Task: estimate the DFT-LDA result for Sr4O2IBr3 [Cm] (remark: doubtful).
Answer: mh* (harmonic average over directions) 1.236 m₀